r²SCAN+rVV10 predicts that a single Co adatom on Cu(111) with a quarter monolayer of Cl (remark: the added element's arrangement is assumed) has a distance to the closest Cl atom at the transition state for the easiest surface hop of 2.20 Å, a height h at the TS of the most favorable hop, above the top atom of the clean surface of 0.17 Å, a Bader charge in the transition state (TS) of the easiest hop of 0.79 e and an abs(μ_spin) on the adatom (Hirshfeld, easiest-hop saddle) of 2.08 Bohr magnetons.